Calculated properties

We ran TASK on substitutional N at the O site near the interface between SiO2 and the polar faces of 4H-SiC (d = 0.9 Å into a-SiO2 from interface 1, 4H-SiC(0001) Si face / a-SiO2, 2 Si nearest neighbors) (remark: one site in one model; its rebonding leaves an atom further out short of a bond; not converged with the cell's size; the same calculation in HSE06 missed its lab check) and found that its effective correlation energy U (charge +1) is -0.19 eV.